First-principles data

formula, system, theory, remark, core-level Al 2p3/2 binding-energy shift (relative to the substrate's own line) [eV]
am-Al2O3 with a surface OH concentration of 7.2 per nm², "surface Al atom (bonded to 4 O, and to C of the adsorbate; 1.5 Å below the adsorbate-free surface's top heavy atom) beside reacted InMe3 (split into C2H6In (on O) and CH3 (on Al)), adsorbed at a surface density of 0.90 × 10¹⁴ per cm²", HSE06 ΔSCF on r2SCAN+rVV10 geometries, "its lab check passed, but had no case like this; one small patch, and a learned potential made the glass; the surface is metastable, as it has a lower form; other products may be lower", -0.13